First-principles data

* zircon-type HfSiO4, F_O-B_Si pair, global-minimum configuration found for each charge state: r2SCAN meta-GGA (remark: the pair may not be bound; not checked against measurements) transition level ε(0/-2) measured from the VBM 5.62 eV, pressure coefficient of ε(0/-2) − EV 15 meV/GPa, linear pressure coefficient of E_CBM − ε(0/-2) 10 meV/GPa
* clean ZrN(100), ordered monolayer of the thiol C10H5F17S (R-SH → RS* + ½ H2, R = 1H,1H,2H,2H-perfluorodecyl), coverage 3.18 molecules nm⁻², 2 per surface cell: BEEF-vdW on rev-vdW-DF2 geometries (remark: not checked against measurements) monolayer formation energy per molecule from the uncoated substrate and the vapor (negative values favorable) -2.47 eV, work function Φ of the uncoated substrate 2.71 eV
* 4H-SiC, C_i-P_C pair, C k-site, spin moment 1 μB at q = +2, 0 μB at q = +1, not the ground-state structure at q = +1 but a metastable one: HISS (remark: the pair isn't bound at some charges; such values missed their lab check) emission linewidth at 0 K for electron capture by the +2 charge state 0.36 eV, 0 K emission peak width (FWHM) for capture of a VBM hole by the +1 charge state 0.46 eV
* Si/Ti-terminated TiSi(210) with N in a subsurface interstitial position, axes b < c < a, 1.0 N atoms/nm², most stable site up to 2.15 Å deep: rev-vdW-DF2 N height above the topmost atoms of the clean surface -1.93 Å, nearest N–Ti separation 1.97 Å, nearest N–Si separation 1.97 Å, Bader charge of the nitrogen atom -1.71 e
* β-Ga2O3, point defect Cd_Ga, global-minimum configuration found for each charge state: HSE06 hybrid DFT (remark: the supercell may bias an open shell's anisotropy; not checked against measurements) ΔEf (q = 0) at a hydrostatic volume change ΔV/V0 = -1.5% 167 meV, ΔEf (q = 0) at a hydrostatic volume change ΔV/V0 = +1.5% -168 meV, ΔE_form (-2% biaxial strain, (001) plane, q = 0) 315 meV, ΔE_form (+2% biaxial strain, (001) plane, q = 0) -353 meV, formation energy relative to the unstrained crystal at -1% strain under [100] uniaxial stress, defect charge 0 36 meV, formation energy relative to the unstrained crystal at +1% strain under [100] uniaxial stress, defect charge 0 -44 meV
* adsorbed IrO2 on Ir(100): RPBE//rev-vdW-DF2 (remark: the same calculation in rev-vdW-DF2 missed its lab check on binding energies) adsorption Gibbs free energy ΔG_ads(T, p) at T = 200 °C and p = 10 Pa, harmonic approximation -2.34 eV, adsorption Gibbs free energy ΔG_ads(T, p) at T = 300 °C and p = 10 Pa, harmonic approximation -2.05 eV, adsorption Gibbs free energy ΔG_ads(T, p) at T = 400 °C and p = 10 Pa, harmonic approximation -1.77 eV
* α-quartz SiO2 (space group No. 154), Mg_Si-F_O pair, spin state with total moment 1 μB for defect charge 0 and 0 μB for defect charge -1: r2SCAN meta-GGA (remark: such values missed their lab check) relaxation energy in charge state 0, from the equilibrium geometry of charge state -1 0.66 eV, Huang–Rhys factor for lattice relaxation after the charge-state change -1 → 0, evaluated in charge state 0 19, ħω_eff, charge state q = 0, along the 0/-1 configuration coordinate 20 meV, relaxation energy in charge state -1, from the equilibrium geometry of charge state 0 1.04 eV, Huang–Rhys factor for lattice relaxation after the charge-state change 0 → -1, evaluated in charge state -1 30, ħω_eff, charge state q = -1, along the 0/-1 configuration coordinate 26 meV
* wurtzite GaN (space group No. 186), V_Ga-S_N pair, charge 0, spin 1, about C1 symmetry, nucleus: Ga with 4 N at 1.92 to 1.95 Å, 1.93 Å from the atom with the most spin: DD-PBE0 on HSE06 geometries (remark: the isotropic part lacks core polarization) ⁶⁹Ga isotropic hyperfine coupling -48.9 MHz, dipolar hyperfine coupling T(⁶⁹Ga) (A∥ = A_iso + 2T) 0.43 MHz